First-principles data

laihunite (Fe3Si2O8), neutral O vacancy by r²SCAN => vacancy-induced change in total magnetic moment 0.10 μ_B
Ba5Ir4VO18 (P1) by r²SCAN => computed electronic band gap 0.3 eV
orthorhombic CoZrSi (Pnma, #62), (112)-oriented surface by r²SCAN => γ_surf 2.2 J m⁻²
trigonal NiBaTeO6 (P312, #149), (10-11)-oriented surface, NM calculation by r2SCAN+U (remark: may be polar) => γ_surf 1.1 J m⁻²
tetragonal CuNa2KO2 (I4mm, #107) by an optimally tuned hybrid with spin-orbit coupling => computed electronic band gap 4.4 eV
monoclinic Mn2Ca2As2O (C2/m, #12) by r²SCAN => total magnetic moment per atom 0.0 μB/atom
rhombohedral BiGeTe3 (R-3, #148) by HSE => computed smallest valence-to-conduction band separation at the same k-point 0.60 eV, computed band gap including spin-orbit coupling 0.07 eV
orthorhombic AgPt16Y15P16 (Fmm2, #42) by r²SCAN => G 54 GPa, Young's modulus of elasticity 142 GPa